According to HSE06 at r2SCAN's lattice, C on O's site next to interstitial H in alpha-Al2O3 [R-3c] (charge -1, C1 symmetry) has a length of the defect's C-H bond of 1.082 Å. According to r2SCAN+rVV10, a C atom (bonded to 2 H and 2 C) of intact adsorbed EtCOOH on bare Cu(111) slab (coverage 1.14 × 10¹⁴ cm⁻²) has a carbon–hydrogen bond length of 1.09 Å, a shortest C–C bond length of 1.50 Å, a maximum bond distance r_max(C–C) of 1.52 Å and a height z (z = 0 at the top heavy atom of the adsorbate-free surface) of 4.5 Å. According to r2SCAN+rVV10, a C atom (in CH2; bonded to 2 H, and to O and Si of the surface) of reacted CH2 (turned into CH3O (with OH from the slab, on Si)) on (0001) surface of α-quartz (SiO2) with 9.7 geminal silanol groups per nm² (coverage 0.70 × 10¹⁴ cm⁻²) (remark: other products may be lower) has a carbon–hydrogen bond length of 1.10 Å, a length of the C-O bond to the substrate of 1.43 Å, a length of the C-Si bond to the substrate of 1.87 Å and a height z (z = 0 at the top heavy atom of the adsorbate-free surface) of 0.7 Å. At the r2SCAN+rVV10 level, a C atom (bonded to H, 2 C and Pt, and to Ir of the surface) of intact adsorbed Pt(MeCp)Me3 on bare Ir(111) slab (coverage 0.98 × 10¹⁴ cm⁻²) shows a carbon–hydrogen bond length of 1.11 Å, an internuclear distance of the carbon-carbon bond of 1.52 Å, a carbon–platinum bond length of 2.50 Å, a length of the C-Ir bond to the substrate of 2.13 Å and a height z (z = 0 at the top heavy atom of the adsorbate-free surface) of 2.0 Å. According to r2SCAN+rVV10, a C atom (in CHO2; bonded to H and 2 O) of reacted HCOOH (split into CHO2 (on Ta) and H (on N)) on TaN(100) (cubic, clean, distorted) (coverage 0.65 × 10¹⁴ cm⁻²) (remark: the thin slab distorts; the surface is metastable, as it has a lower form; other products may be lower) has a carbon–hydrogen bond length of 1.10 Å, a carbon–oxygen bond length of 1.26 Å and a height z (z = 0 at the top heavy atom of the adsorbate-free surface) of 2.1 Å. At the r2SCAN+rVV10 level, a C atom (in C9H21O3Ti; bonded to 3 H and C; one of 6 alike) of the adsorbed product of the step O-H* + Ti(OiPr)4 → O-Ti(OiPr)3* + iPrOH on hydroxylated monoclinic HfO2(-111), with 2.3 terminal OH and 2.3 bridging OH per nm² (coverage 0.76 per nm²) (remark: the product may have lower forms) shows a carbon–hydrogen bond length of 1.09 Å, an internuclear distance of the carbon-carbon bond of 1.51 Å and a height z (z = 0 at the top heavy atom of the adsorbate-free surface) of 2.0 Å. At the r2SCAN+rVV10 level, a C atom (in C6H15O3Si; bonded to 3 H and C; one of 3 alike) of the adsorbed product of the step N-H* + Si(OEt)4 → N-Si(OEt)3* + EtOH on β-Si3N4(0001) surface with 6.0 NH2 and 6.0 NH groups per nm² (coverage 0.67 × 10¹⁴ cm⁻²) (remark: the product may have lower forms) shows a carbon–hydrogen bond length of 1.09 Å, an internuclear distance of the carbon-carbon bond of 1.52 Å and a height z (z = 0 at the top heavy atom of the adsorbate-free surface) of 2.7 Å. According to r2SCAN+rVV10, a C atom (in C6H18N3Si; bonded to 3 H and N; one of 6 alike) of reacted SiH(NMe2)3 (split into C6H18N3Si (on Al and Ni) and H (on Ni)) on clean (110) surface of NiAl (coverage 1.08 × 10¹⁴ cm⁻²) (remark: other products may be lower) has a carbon–hydrogen bond length of 1.09 Å, a carbon–nitrogen bond length of 1.48 Å and a height z (z = 0 at the top heavy atom of the adsorbate-free surface) of 3.0 Å. At the r2SCAN+rVV10 level, a C atom (in C7H9Ru; bonded to H, 2 C and Ru; one of 4 alike) of the adsorbed product of the step Ru(EtCp)2 → Ru(EtCp)* + EtCp* on Ru(0001), with a quarter layer of O in hcp hollows (2×2) (coverage 0.99 per nm²) (remark: the product may have lower forms) shows a carbon–hydrogen bond length of 1.08 Å, a shortest C–C bond length of 1.43 Å, a maximum bond distance r_max(C–C) of 1.44 Å, a carbon–ruthenium bond length of 2.14 Å and a height z (z = 0 at the top heavy atom of the adsorbate-free surface) of 2.2 Å. At the r2SCAN+rVV10 level, a C atom (bonded to H and 2 C) of intact adsorbed aniline on bare Co(0001) (coverage 1.19 per nm²) shows a carbon–hydrogen bond length of 1.09 Å, a shortest C–C bond length of 1.43 Å, a maximum bond distance r_max(C–C) of 1.44 Å and a height z (z = 0 at the top heavy atom of the adsorbate-free surface) of 2.0 Å. At the r2SCAN+rVV10 level, a C atom (bonded to H and 2 C) of intact adsorbed Pt(MeCp)Me3 on bare Mo(110) slab (coverage 0.89 × 10¹⁴ cm⁻²) (remark: partly dissociated, with a bond stretched by over 18%) shows a carbon–hydrogen bond length of 1.08 Å, a shortest C–C bond length of 1.40 Å, a maximum bond distance r_max(C–C) of 1.43 Å and a height z (z = 0 at the top heavy atom of the adsorbate-free surface) of 3.4 Å. According to r2SCAN+rVV10, a C atom (bonded to 3 H and Ga; C-Ga 1.95 Å) of intact adsorbed GaMe3 on bare a-InGaZnO4 surface (coverage 0.86 × 10¹⁴ cm⁻²) (remark: one small patch, and a learned potential made the glass; at best metastable, as a reacted form is lower) has a carbon–hydrogen bond length of 1.09 Å and a height z (z = 0 at the top heavy atom of the adsorbate-free surface) of 2.8 Å. At the r2SCAN+rVV10 level, a C atom (bonded to H and 2 O, and to N of the surface) of intact adsorbed HCOOH on clean (10-10) surface of AlN (coverage 1.08 × 10¹⁴ cm⁻²) (remark: at best metastable, as a reacted form is lower) shows a carbon–hydrogen bond length of 1.10 Å, a carbon–oxygen bond length of 1.40 Å, a length of the C-N bond to the substrate of 1.50 Å and a height z (z = 0 at the top heavy atom of the adsorbate-free surface) of 1.5 Å. At the r2SCAN+rVV10 level, a C atom (bonded to 3 H and O) of intact adsorbed MeOH on OH-terminated m-ZrO2(-111) (4.5 bridging OH nm⁻²) (coverage 0.75 × 10¹⁴ cm⁻²) (remark: a bond of the surface opens) shows a carbon–hydrogen bond length of 1.09 Å, a carbon–oxygen bond length of 1.43 Å and a height z (z = 0 at the top heavy atom of the adsorbate-free surface) of 1.3 Å. At the r2SCAN+rVV10 level, a C atom (in C6H7; bonded to H and 2 C; one of 4 alike) of reacted Pt(MeCp)Me3 (split into C8H13Pt (on Si) and CH3 (on Si)) on clean (100) surface of silicon with p(2×2) ordering of buckled dimers (coverage 0.85 × 10¹⁴ cm⁻²) (remark: other products may be lower) shows a carbon–hydrogen bond length of 1.08 Å, a shortest C–C bond length of 1.36 Å, a maximum bond distance r_max(C–C) of 1.48 Å and a height z (z = 0 at the top heavy atom of the adsorbate-free surface) of 2.1 Å. According to r2SCAN+rVV10, a C atom (in C2H6Ga; bonded to 3 H and Ga; one of 2 alike) of reacted GaMe3 (split into C2H6Ga (on Ge) and CH3 (on Ge)) on clean (100) surface of germanium with p(2×2) ordering of buckled dimers (coverage 0.78 × 10¹⁴ cm⁻²) (remark: other products may be lower) has a carbon–hydrogen bond length of 1.09 Å, a carbon–gallium bond length of 1.96 Å and a height z (z = 0 at the top heavy atom of the adsorbate-free surface) of 2.5 Å.